1. IrNi3B2 (space group C2/m): SevenNet-l3i5 (machine-learned potential) (remark: doubtful: it relaxed to a cell whose proportions differ from the given one's by over 8%; without LO-TO splitting) highest optical phonon frequency at Γ 626 cm⁻¹
2. CsNa2H3 (space group Immm): SevenNet-l3i5 (machine-learned potential) (remark: without LO-TO splitting) highest optical phonon frequency at Γ 877 cm⁻¹
3. Ga3Al2As4Sb (space group Cm): PBEsol (remark: without LO-TO splitting) highest optical phonon frequency at Γ 357 cm⁻¹
4. Y2ScAu (space group Imm2): PET-OMAD-S (machine-learned potential) (remark: without LO-TO splitting) highest optical phonon frequency at Γ 206 cm⁻¹
5. Hf4ZrC2N3 (space group I4mm): PBEsol (remark: without LO-TO splitting) highest optical phonon frequency at Γ 597 cm⁻¹
6. Ru2Co2CuAl5 (space group P4/mmm): PBEsol (remark: without LO-TO splitting) highest optical phonon frequency at Γ 410 cm⁻¹
7. W2MoCrN4 (space group P-6m2): SevenNet-0 (machine-learned potential) (remark: without LO-TO splitting) highest optical phonon frequency at Γ 683 cm⁻¹
8. Ni2AgIn2 (space group P3m1): PBEsol (remark: without LO-TO splitting) highest optical phonon frequency at Γ 236 cm⁻¹
9. Mg4Au3As (space group R-3m): PET-MAD-S 1.6 (machine-learned potential) (remark: without LO-TO splitting) highest optical phonon frequency at Γ 254 cm⁻¹
10. CoAgCu5 (space group R3m): MACE-MPA-0 (machine-learned potential) (remark: without LO-TO splitting) highest optical phonon frequency at Γ 230 cm⁻¹
11. Sc2MoSi2 (space group P4/mbm): PBEsol (remark: without LO-TO splitting) highest optical phonon frequency at Γ 433 cm⁻¹
12. Sr2MgAu (space group P4/mmm): PET-OMat-S (machine-learned potential) (remark: without LO-TO splitting) highest optical phonon frequency at Γ 156 cm⁻¹
13. Pb3CdSeTe3 (space group Amm2): PET-OMat-S (machine-learned potential) (remark: without LO-TO splitting) highest optical phonon frequency at Γ 124 cm⁻¹
14. Ag9Cu (space group P4/m): MACE-MPA-0 (machine-learned potential) (remark: without LO-TO splitting) highest optical phonon frequency at Γ 151 cm⁻¹
15. In2Sn7 (space group P-31m): PBEsol (remark: without LO-TO splitting) highest optical phonon frequency at Γ 101 cm⁻¹
16. AgBi3O4Br2 (space group Amm2): SevenNet-0 (machine-learned potential) (remark: without LO-TO splitting) highest optical phonon frequency at Γ 529 cm⁻¹
17. Nb5W2 (space group I4/mmm): PET-OMat-S (machine-learned potential) (remark: without LO-TO splitting) highest optical phonon frequency at Γ 232 cm⁻¹
18. MgHg4STe4 (space group Imm2): PBEsol (remark: without LO-TO splitting) highest optical phonon frequency at Γ 312 cm⁻¹
19. LaYPt2 (space group Amm2): PET-OMAD-S (machine-learned potential) (remark: without LO-TO splitting) highest optical phonon frequency at Γ 154 cm⁻¹
20. Rh2Ni3 (space group Immm): PET-OMat-S (machine-learned potential) (remark: without LO-TO splitting) highest optical phonon frequency at Γ 244 cm⁻¹
21. FeCoPt2 (space group Cm): SevenNet-l3i5 (machine-learned potential) (remark: without LO-TO splitting) highest optical phonon frequency at Γ 302 cm⁻¹
22. Mn2SbVO6 (space group P21/c): PBEsol (remark: not the ground state; without LO-TO splitting) highest optical phonon frequency at Γ 581 cm⁻¹
23. MgAg3In3 (space group R-3): PBEsol (remark: without LO-TO splitting) highest optical phonon frequency at Γ 246 cm⁻¹
24. Pd4NiAl5 (space group P4/mmm): PBEsol (remark: without LO-TO splitting) highest optical phonon frequency at Γ 367 cm⁻¹